First-principles data

1. the product complex of the gas-phase protolysis Ti(N(CH3)2)2Cl2 + CH3OH → Ti(N(CH3)2)(CH3O)Cl2 + HN(CH3)2, singlet: ωB97X-D3(BJ) H-N distance (bond that the reaction forms) 1.02 Å, H-N Mayer bond order (bond that the reaction forms) 0.94
2. reactant complex of the gas-phase protolysis Nb((CH3)3CN)(N(CH3)2)3 + H2O2 → Nb((CH3)3CN)(N(CH3)2)2(OOH) + HN(CH3)2, singlet state: ωB97X-D3(BJ) H-N distance (bond that the reaction forms) 1.94 Å, H-N Mayer bond order (bond that the reaction forms) 0.04
3. product complex of the gas-phase protolysis Ti(N(CH3)2)2Cl2 + N2H4 → Ti(N(CH3)2)(NH2NH)Cl2 + HN(CH3)2, singlet state: ωB97X-D3(BJ) H-N distance (bond that the reaction forms) 1.02 Å, H-N Mayer bond order (bond that the reaction forms) 0.93
4. reactant complex (RC) of Ta(N(CH3)2)5 + HCOOH → Ta(N(CH3)2)4(HCOO) + HN(CH3)2, a gas-phase protolysis, singlet state: ωB97X-D3(BJ) H-N distance (bond that the reaction forms) 1.63 Å, H-N Mayer bond order (bond that the reaction forms) 0.18
5. the gas-phase addition CrO2Cl2 + N2H4 → CrO(NH2NH)(OH)Cl2: ωB97X-D3(BJ) (remark: spin-contaminated; hybrids probably favor this open-shell state too much) H-N distance (broken bond, in the product) 3.41 Å, H-N Mayer bond order (broken bond, in the product) 0.00, Cr-N distance (new bond in the product) 2.03 Å, Cr-N Mayer bond order (new bond in the product) 0.59, H-O distance (new bond in the product) 0.97 Å, H-O Mayer bond order (new bond in the product) 0.94